Simulation summary

1. amorphous InGaZnO4 quenched at 270 K/ps, O atom (bonded to 2 In and 1 Zn; to 2 In and 2 Zn without the defect; 3.56 Å from the defect) at interstitial H (charge -1; as H on metal; nearest metals In at 1.8 Å, Zn at 2.1 Å, In at 2.8 Å, Ga at 3.1 Å and Zn at 3.3 Å): LAK on r2SCAN geometries (remark: such values missed their lab check; a learned potential made the glass; usually not the lowest form at this charge; includes a lasting rearrangement of the glass) ¹⁷O quadrupolar coupling constant C_Q 3.23 MHz